Si₀.₅Ge₀.₅(100)(2×1) with one H on each dimer atom and 0.8 HF per nm² adsorbed onto it, reaction HF(g) → HF(surface, split or whole), A = 1.23 nm² per surface cell; HSE06//r2SCAN+rVV10 (remark: r2SCAN+rVV10 missed its lab check on metals; a rebuilt layer, which a real surface needn't reach; one random arrangement of the alloy); mean reaction energy (from zero up to this coverage) -0.90 eV
slab model of the orthorhombic Pca21 ZrO₂ (110) surface (free-standing, 8 cation layers), polar c axis, coverage of 3 NH₃ per 37 Å² on each face; r2SCAN+rVV10 (remark: not checked against measurements); polar displacement in the film's middle as a share of the bulk's (along the bulk's direction) 94 %; polar displacement of the cations relative to the anions in the film's middle (in-plane magnitude) 0.271 Å; polar displacement of the cations relative to the anions in the film's middle (out-of-plane magnitude) 0.000 Å